First-principles data

compound & space group & system & theory & remark & formation energy [eV] \\
\hline
tetragonal CoIr$_{5}$Mg$_{2}$B$_{2}$ & P4/mbm, No. 127 & neutral hydrogen interstitial ($\mathrm{H_{i}}$), supercell size: 40 atoms, reference: pure elements & MACE-MPA-0 (machine-learned potential) & - & 0.16 \\
monoclinic InB$_{4}$Sb$_{5}$ & Cm, No. 8 & neutral vacant boron site ($\mathrm{Va_{B}}$) (site 1 of 2), supercell size: 30 atoms, reference: pure elements & PBEsol & - & -0.73 \\
NaBa4CuC2O10 & I-42m & neutral Ba interstitial, 36-atom cell, from the pure elements & MS-B86bl & doubtful: it includes the strain energy of another functional's geometry & 3.01 \\
MoRuCoAl9 & P1 & neutral Al vacancy (site 4 of 5), 36-atom cell, from the pure elements & HSE06 & doubtful: it includes the strain energy of another functional's geometry & 1.17 \\